DFT results

model SiOCH: methylated a-SiO2, 2.8 Si-CH3 nm⁻², 1.4 OH nm⁻², reaction O-H* + Mo(NtBu)2(NMe2)2 → O-Mo(NtBu)2(NMe2)* + HNMe2 (Mo(NtBu)2(NMe2)2 = bis(tert-butylimido)bis(dimethylamido)molybdenum), 1.45 nm² cell, gas at 10 Pa by transition-state theory on rev-vdW-DF2//r2SCAN+rVV10 (remark: not checked against measurements; one patch of a glass that a learned potential made; the slab may have a lower form) -> Arrhenius activation energy of desorption of the gaseous product (250 °C) 0.62 eV, log10 of the rate constant of desorption of the gaseous product in s⁻¹ (250 °C) 12.3
a-TiO2 with an OH site density of 4.1 sites/nm², reaction O-H* + MoO2Br2 → O-MoO2Br* + HBr, 1.46 nm² cell, gas at 10 Pa by transition-state theory on optB88-vdW//r2SCAN+rVV10 (remark: not checked against measurements; one patch of a glass that a learned potential made) -> Arrhenius activation energy of desorption of the gaseous product (250 °C) 0.41 eV, log10 of the rate constant of desorption of the gaseous product in s⁻¹ (250 °C) 11.2
amorphous HfO2 with 6.7 OH per nm², reaction Mo(C6H6)2 → Mo(C6H6)* + C6H6, 1.19 nm² cell, gas at 10 Pa by transition-state theory on optB88-vdW//r2SCAN+rVV10 (remark: not checked against measurements; one patch of a glass that a learned potential made) -> Arrhenius activation energy of desorption of the gaseous product (250 °C) 0.50 eV, log10 of the rate constant of desorption of the gaseous product in s⁻¹ (250 °C) 10.2
β-Si3N4(0001) with 6.0 OH/nm² and 6.0 NH/nm², reaction Ru(tmm)(CO)3 → Ru(tmm)(CO)2* + CO (Ru(tmm)(CO)3 = tricarbonyl(trimethylenemethane)ruthenium) at a full inhibitor layer of (dimethylamino)trimethylsilane (bound by SiMe3(NMe2) + H* → SiC3H9* + C2H7N; 2.0 per nm²), less one molecule per cell,, 1.50 nm² cell, gas at 10 Pa by transition-state theory on rev-vdW-DF2//r2SCAN+rVV10 (remark: not checked against measurements; the slab has a lower form; with estimated vibrations) -> Arrhenius activation energy of desorption of the gaseous product (250 °C) 0.09 eV, log10 of the rate constant of desorption of the gaseous product in s⁻¹ (250 °C) 12.7
clean (110) surface of tungsten, reaction [C2H6N]* + HfI4 → I* + [C2H6N]HfI3 at a full inhibitor layer of bis(dimethylamino)dimethylsilane (bound by SiMe2(NMe2)2 → SiC4H12N* + C2H6N*; 1.3 per nm²), 1.48 nm² cell, gas at 10 Pa by transition-state theory on r2SCAN+rVV10 (remark: not checked against measurements; with estimated vibrations) -> Arrhenius activation energy of desorption of the gaseous product (250 °C) 0.67 eV, log10 of the prefactor of desorption of the gaseous product in s⁻¹ (250 °C) 19.2, log10 of the rate constant of desorption of the gaseous product in s⁻¹ (250 °C) 12.7
a-Al2O3 with an OH site density of 7.2 sites/nm², reaction O-H* + SiHCl3 → O-SiHCl2* + HCl, 1.11 nm² cell, gas at 10 Pa by transition-state theory on HSE06-D3(BJ)//r2SCAN+rVV10 (remark: not checked against measurements; one patch of a glass that a learned potential made; other bonds change too; the slab has a lower form) -> Arrhenius activation energy of desorption of the gaseous product (250 °C) 0.36 eV, log10 of the rate constant of desorption of the gaseous product in s⁻¹ (250 °C) 11.3
AlN(0001) with θ(NH2) = 0.75 and θ(NH3) = 0.25 per top-layer Al atom, reaction N-H* + HfCl4 → N-HfCl3* + HCl, 1.00 nm² cell, gas at 10 Pa by transition-state theory on rev-vdW-DF2//r2SCAN+rVV10 (remark: not checked against measurements; the polar slab has an unscreened field) -> Arrhenius activation energy of desorption of the gaseous product (250 °C) 0.34 eV, log10 of the rate constant of desorption of the gaseous product in s⁻¹ (250 °C) 11.5
Si0.5Ge0.5(100), with OH on each dimer's Si and H on its Ge, on alternate sides of the row, reaction OH* + BuSH → SBu* + H2O (BuSH = butanethiol), 1.22 nm² cell, gas at 10 Pa by transition-state theory on rev-vdW-DF2//r2SCAN+rVV10 (remark: not checked against measurements; one random arrangement of the alloy; with estimated vibrations) -> Arrhenius activation energy of desorption of the gaseous product (250 °C) 0.37 eV, log10 of the rate constant of desorption of the gaseous product in s⁻¹ (250 °C) 13.0